the reaction Si3H8* → SiH3SiH2SiH2* + H* on Si-terminated Mo3Si(110) precovered with 8.9 Cl per nm², 1.35 nm² cell by RPBE//rev-vdW-DF2 (remark: the barrier may be too high, as the path starts above the reactants' lowest state; the saddle has no imaginary mode on a rigid slab; the layer rearranges into a higher form than its reference, and a lower one may exist; the barrier may be too low, as DFT didn't follow the whole path; it binds differently on the clean surface) -> change in apparent activation energy relative to the clean surface, both measured from the gas phase 3.55 eV
monoclinic ZrO$_2$ in No. 14, (Sr$_{Zr}$–V$_{O}$) defect complex, charge -2, on the O site with 3 Zr at 2.05 to 2.16 Å, atom: Zr with 6 O at 2.09 to 2.38 Å, 2.0 Å from the defect by PBEsol ΔSCF on r2SCAN geometries (remark: such values missed their lab check, which had only other elements; less sure, as charge may have moved towards the hole) -> Zr 3d core-level binding energy shift from the defect-free crystal -1.20 eV
GaSb in No. 216, primary Ga recoil, individual trajectory, 144-atom cell, T = 0 K, struck atom bound to 4 Sb atoms and given 14.3 eV of kinetic energy, directed about 3° from [111] and 3° from the direction of a bonding partner, Sb atom 2.6 Å forward along the recoil axis at a lateral offset of 0.1 Å by r2SCAN molecular dynamics (remark: the pseudopotentials are a few % off in the closest collision) -> excess potential energy over the defect-free crystal at t = 6.61 fs 1.02 eV, excess potential energy over the defect-free crystal at t = 8.47 fs 1.85 eV, excess potential energy over the defect-free crystal at t = 12.41 fs 4.67 eV, excess potential energy over the defect-free crystal at t = 17.16 fs 8.86 eV, excess potential energy over the defect-free crystal at t = 26.77 fs 5.90 eV, excess potential energy over the defect-free crystal at t = 38.44 fs 1.69 eV
WCl$_5$(ads) on Si$_{0.5}$Ge$_{0.5}$(100)-(2×1)-Cl, with two Cl per dimer, one on each atom, molecular adsorbate, areal density 0.82 nm⁻² by r2SCAN+rVV10 (remark: one random arrangement of the alloy) -> net charge of the adsorbed species by Bader partitioning 0.00 e, vacuum level shift ΔE$_{vac}$ due to adsorption 0.18 eV, absolute net spin population of the adsorbate from Hirshfeld analysis 1.00 Bohr magnetons